Task: estimate the HSE06@PBE result for beta-dipotassium carbonate (C2/c) (+1.5% uniaxial strain along [010], other dimensions held).
Answer: theoretical band gap Eg 5.82 eV

Task: estimate the DFT-PBE result for trigonal Al3PAs2 (P3m1).
Answer: C13 36.13 GPa, C33 144.3 GPa, C44 37.01 GPa, ν (Hill average) 0.257, theoretical Vickers hardness (Hv, empirical model) 6.325 GPa and polycrystalline longitudinal elastic wave velocity vl 6.327 km/s